Calculated properties

Within DFT (r2SCAN), TaNb2Ru in P4/mmm is found to have a spectral position of the reflectivity minimum of 740 nm and a dip reflectivity R_dip of 66 %.

Within DFT (r2SCAN), TaCo3B2 in Imma, orthorhombic is found to have an electronic density of states N(EF) with SO coupling of 0.48 per eV per atom and an E_coh (SOC) of 6.01 eV per atom.

Sr2Rh5Zn12 in R-3m, rhombohedral was studied in DFT (r2SCAN), where its Im ε_inter at ħω = 0.5 eV equals 111, its Im ε_inter at ħω = 0.75 eV equals 57, its Im ε_inter at ħω = 1 eV equals 34, its Im ε_inter at ħω = 1.25 eV equals 30, its Im ε_inter at ħω = 1.5 eV equals 24 and its Im ε_inter at ħω = 2 eV equals 16.

Zr5Mo in P4/mmm, tetragonal was studied in DFT (r2SCAN), where its real part ε1 of the complex permittivity for 633 nm light equals -3.9 and its ε″(633 nm) equals 16.